DFT results

Crystal; Space group; Case; Functional; Remark; Result; observed
SnZn2Hg; F-43m; -; r2SCAN+D3(BJ); doubtful: the k-mesh, or the interpolation on it, may be too coarse; N(E) within ~0.2 eV of EF 0.367 states/eV per atom; -
SnTiPb2O6; P4/mmm; at 3 GPa; PET-MAD-S 1.6 (machine-learned potential); -; V/N 12.7 A^3/atom; -
TiWO4; Pmmm; +3% biaxial strain in the (100) plane; vdW-DF2; -; "N(E) within ~0.4 eV of EF 0.487 states/eV per atom; E_strain 21.59 meV atom⁻¹; ⟨σ∥⟩ (tension positive) 10.03 GPa"; -
MoHfNa2O6; R3; +1.5% uniaxial strain along [1-100], other dimensions held; DFT (PBEsol); -; computed band gap 1.75 eV; -
fcc Ru; -; -; r2SCAN+rVV10; -; bulk modulus B0 343 GPa; Ru (P63/mmc): bulk modulus = 320.8 GPa (298 K, isothermal)
NbAlO4; I41/a; -; DFT (PBE); -; "hole effective mass (harmonic mean over directions) 1.047 m_0; G_Hill 57.47 GPa; VRH Young's modulus 157.6 GPa; elastic stiffness coefficient c11 449.1 GPa; elastic stiffness coefficient c12 164.9 GPa"; -
GaIn2As3; Imm2; +6.75% shear strain between [001] and [100]; PET-OMat-S (machine-learned potential); without LO-TO splitting; highest phonon wavenumber at q = 0 (without LO–TO splitting) 235 1/cm; -
FeB-type TiSi; -; +2% uniaxial strain along [001]; PET-OMat-S (machine-learned potential); -; V/N 15.1 A^3/atom; -
CrSi; P213; +1% biaxial strain in the (001) plane; DFT (PBE); -; computed band gap 0.00 eV; unstrained CrSi (P213): band gap = 0 eV (metallic, no gap)
SnTi2BaO6; Fm-3m; -; SCAN; -; computed band gap 1.84 eV; -
ordered AlP0.25As0.75; Pc; on the lattice of Ga4PAs3; PBE0; -; computed band gap 2.79 eV; -
SbBP2; P3m1; at 1.5 GPa; DFT-LDA; -; N(E) within ~0.4 eV of EF 0.280 states/eV per atom; -
ordered AlP0.5As0.5; P-4m2; -; DFT (PBEsol); -; "length of lattice vector a 3.941 Å; unit cell dimension c 5.575 Å; crystal density 3.065 g cm⁻³; mean NN distance 2.400 Å"; -
EuPt4Ge12; Im-3; -; PBE+U; -; length of lattice vector a 8.755 Å; a = 8.636 Å (filled skutterudite)
zavaritskite (BiOF); -; -; mBJ; -; computed smallest direct gap 4.753 eV; band gap = 3.4 eV
GeSi11; Pmm2; +3% uniaxial strain along [010]; DFT-LDA; doubtful: the gap is so narrow that the bands may be crossed or inverted; computed band gap 0.13 eV; -